formula; system; method; remark; result
α-cristobalite SiO2(101) surface with 4.9 single silanol groups/nm²; "reaction O-Zr(NMe2)3* + H2 → O-ZrH(NMe2)2* + HNMe2 (co-reactant's ligand exchange; following O-H* + Zr(NMe2)4 → O-Zr(NMe2)3* + HNMe2; the grafted Zr is bonded to one O and one OH of the surface), periodic cell with a 1.63 nm² cross section"; rev-vdW-DF2//r2SCAN+rVV10; "r2SCAN+rVV10 missed its lab check on barriers; the starting surface has a lower form"; "forward barrier from the adsorbed state 0.94 eV; transition state energy ETS referenced to the non-interacting reactants 0.83 eV; reverse activation barrier Ea,r with respect to the adsorbed products 0.49 eV; overall barrier for reaction and desorption, taken as the largest uphill energy difference from any earlier to any later state 1.37 eV"
θ-TaN(0001) terminated by a full layer of NH at the sites of the next N layer; reaction N-H* + SiMe3(NMe2) → N-SiMe3* + HNMe2 (first ligand exchange), 0.89 nm² slab cell; rev-vdW-DF2//r2SCAN+rVV10; "r2SCAN+rVV10 missed its lab check on barriers; its electronic state is in doubt"; "Ea (relative to the adsorbed state) 2.75 eV; relative energy of the transition state (zero = separated reactants) 2.23 eV; Eb,rev referenced to the adsorbed products 2.78 eV; energetic span of the reaction path, desorption included (largest rise from any state to a later one) 2.75 eV"
HfF4(100); ligand transfer F* + CH3COOH → CH3COO* + HF, which hands CH3COO to a top Hf atom (originally bonded to 6 F), 1.52 nm² cell; HSE06-D3(BJ)//r2SCAN+rVV10; r2SCAN+rVV10 missed its lab check on barriers; "activation energy Ea, referenced to the adsorbed state 1.24 eV; apparent activation barrier relative to the separated reactants -0.52 eV; reverse barrier height referenced to the adsorbed products 0.30 eV"
Cl-terminated Si(100)-(2×1), one Cl per dimer atom; etch step (*Si)2(*SiCl)SiCl + Br(g) → Si-Br-Si, with the radical bridging the two atoms whose bond has parted (Br• breaking the Si-Si dimer bond), lateral cell area of 1.18 nm²; RPBE//r2SCAN+rVV10; "r2SCAN+rVV10 missed its lab check on barriers; a barrierless path may exist; other bonds change too; semilocal DFT tends to lower or remove radicals' barriers; the path was followed in a higher electronic state; the saddle covers only part of the step"; activation energy Ea, referenced to the adsorbed state 0.52 eV
adsorbate-free Au(111); reaction WCl5 → WCl4* + Cl* (dissociative adsorption), 1.16 nm² slab cell; RPBE//r2SCAN+rVV10; r2SCAN+rVV10 missed its lab check on barriers; "Ea (relative to the adsorbed state) 0.64 eV; relative energy of the transition state (zero = separated reactants) 1.68 eV; activation energy of the reverse reaction 0.32 eV; overall reaction barrier, maximum energy rise from any state to a subsequent state 1.68 eV"
otherwise unpassivated GaAs(110) surface; "reaction C(CH3)3* → H* + CH2C(CH3)2(g) (β-hydride elimination; the group's β H atom goes to the Ga atom that bore the alkyl) at two bonded surface atoms (Ga-C(CH3)3 and bare As), 1.35 nm² slab cell"; RPBE//r2SCAN+rVV10; "not checked against measurements; a higher saddle may lie on the way; a lower path may exist; the saddle covers only a later part of the step; the surface rearranged as it relaxed"; activation barrier 0.71 eV
(10-10)-oriented GaN functionalized with a single NH2 at every surface Ga site and a single H at every surface N site; reaction N-H* + AlMe3 → N-AlMe2* + CH4 (first ligand exchange), periodic cell with a 0.99 nm² cross section; rev-vdW-DF2//r2SCAN+rVV10; r2SCAN+rVV10 missed its lab check on barriers; "forward barrier from the adsorbed state 1.10 eV; transition state energy ETS referenced to the non-interacting reactants -0.25 eV; reverse activation barrier Ea,r with respect to the adsorbed products 1.82 eV"
Ge(111) with each top-layer Ge atom bearing one H; reaction Ge-H* + SiH3(NiPr2) → Ge-SiH3* + HNiPr2 (ligand exchange on a hydrogen-ended surface), 1.25 nm² slab cell; rev-vdW-DF2//r2SCAN+rVV10; "not checked against measurements; a lower path may exist"; "Ea (relative to the adsorbed state) 0.61 eV; relative energy of the transition state (zero = separated reactants) 0.21 eV; Eb,rev referenced to the adsorbed products 0.53 eV; energetic span of the reaction path, desorption included (largest rise from any state to a later one) 0.61 eV"
(0001)-oriented beta-Si3N4 with surface concentrations of 6.0 NH2/nm2 and 6.0 NH/nm2; "reaction B-N-H* + BCl3 → B-N-BCl2* + HCl (next cycle's ligand exchange; following N-H* + BCl3 → N-BCl2* + HCl and then N-BCl2* + NH3 → N-BCl(NH2)* + HCl and then N-BCl(NH2)* + NH3 → N-B(NH2)2* + HCl; the grafted B is bonded to one NH of the surface), periodic cell with a 1.50 nm² cross section"; rev-vdW-DF2//r2SCAN+rVV10; r2SCAN+rVV10 missed its lab check on barriers; "forward barrier from the adsorbed state 0.31 eV; transition state energy ETS referenced to the non-interacting reactants -1.19 eV; reverse activation barrier Ea,r with respect to the adsorbed products 0.24 eV; overall barrier for reaction and desorption, taken as the largest uphill energy difference from any earlier to any later state 0.84 eV"
pristine wurtzite ZnO(10-10); "etch step (*Br)2(*O)2(*OH)Zn → the surface without it + ZnBr2(g) (ZnBr2 leaving; once the site has reacted with 2 HBr), lateral cell area of 1.34 nm²"; HSE06-D3(BJ)//r2SCAN+rVV10; "not checked against measurements; it's only for a move to another site; the saddle may be that of another motion"; "activation barrier 1.52 eV; reverse barrier height referenced to the adsorbed products 1.36 eV; effective barrier including desorption, defined as the largest rise from any state to a later state 3.21 eV"
(10-10) face of AlN with one F adsorbed on each topmost Al site and one H on each topmost N site; "etch step *Al + *NH2 + HBr(g) → *Al-Br + NH3(g) (HBr turning NH2 into NH3; once the site has reacted with 1 HBr), periodic slab with a lateral area of 0.93 nm²"; HSE06-D3(BJ)//r2SCAN+rVV10; "not checked against measurements; a higher saddle may lie on the way; a lower path may exist; includes the relief of any strain from the step before; the reference surface relaxed to a lower form; the saddle covers only a later part of the step"; "forward barrier from the adsorbed state 3.01 eV; transition state energy ETS referenced to the free reactants 2.56 eV"
hydroxylated hexagonal La2O3(0001), with 10.0 OH per nm²; "reaction O-H* + O-La(iPrCp)2* → (O)2La(iPrCp)* + iPrCpH (later ligand exchange; following O-H* + La(iPrCp)3 → O-La(iPrCp)2* + iPrCpH; the grafted La is bonded to one O and two OH of the surface), 1.20 nm² cell"; r2SCAN+rVV10; this method missed its lab check on barriers; "activation barrier 0.89 eV; Eb,rev referenced to the adsorbed products 0.07 eV; energetic span of the reaction path, desorption included (largest rise from any state to a later one) 1.87 eV"